First-principles data

## ordered Hf₀.₅Ti₀.₅SiO₄ (I4̄m2, no. 119)
PET-OMat-S+D3(BJ) (machine-learned potential) results
energy of mixing from HfSiO4 and TiSiO4 in the I41/amd structure: 16.03 meV/atom